{"formula": "Ge2As2Te5", "sg": "P-3m1", "case": "B substituting for Ge, 1 in 8", "xc": "rev-vdW-DF2", "lattice constant a [Å]": 4.133, "lattice constant c [Å]": 16.79, "mean distance from the doped site to its 6 nearest neighbours [Å]": 2.807, "change in volume per atom [%]": -0.102}
{"formula": "In3GaP3Sb", "sg": "Pmm2", "xc": "DFT-PBEsol", "lattice constant a [Å]": 4.174, "lattice constant b [Å]": 8.423, "lattice constant c [Å]": 5.901}
{"formula": "TaMoS3Te", "sg": "P3m1", "case": "sulfur-site nitrogen (site 3 of 3), substituted fraction x = 1/12", "xc": "r2SCAN+D3(BJ)", "lattice constant a [Å]": 3.318, "lattice constant c [Å]": 12.63, "mean distance from the doped site to its 3 nearest neighbours [Å]": 2.030, "change in volume per atom [%]": -1.055}
{"formula": "Li2NbBiO6", "sg": "R-3", "xc": "DFT-PBEsol", "lattice constant a [Å]": 5.211, "lattice constant c [Å]": 14.31, "density [g/cm³]": 6.095, "mean distance to the nearest neighbour [Å]": 1.972, "shortest distance between two atoms [Å]": 1.954}